Calculated properties

When NiYH4 in #63 is calculated with r2SCAN, the density ρ is 5.15 g/cm^3, the energy above the convex hull of competing phases is -17 meV per atom, the E_coh per atom is 3.56 eV/atom and the total DOS at the Fermi energy is 0.14 per eV per atom. We ran r2SCAN with spin-orbit coupling on LiSbS2 in Pmn21 and found that its CB-edge spin splitting Δ_c from r2SCAN is 39 meV, its VBM spin splitting (r2SCAN) is 0.000 meV and its valley splitting energy at the top of the valence band with the r2SCAN meta-GGA is 0.000 meV. When Hf4N3Cl2 in R3m is calculated with r2SCAN+rVV10, the magnetic moment is 0.00 Bohr magnetons per atom. When CuLiCO3 in #63 is calculated with an independent-particle absorption spectrum (r2SCAN+rVV10, shifted to HSE06's gap), the birefringence at 589 nm is 0.264, the refractive index at a wavelength of 589 nm is 1.94 and the calculated absorption onset offset E_onset − E_g is 1.02 eV. When AlBeBaI7 in #1 is calculated with r2SCAN+rVV10, the calculated bandgap energy is 3.51 eV. When half-Heusler MgLiSb is calculated with r2SCAN, the density ρ is 3.48 g/cm^3 and the E_coh per atom is 2.65 eV/atom. When MgNi3Si7 in R-3c is calculated with PBEsol, the average volume per atom is 13.2 Å³ per atom. We ran r2SCAN on CuAgBaGeSe4 in #82 and found that its average volume per atom is 25.7 Å³ per atom.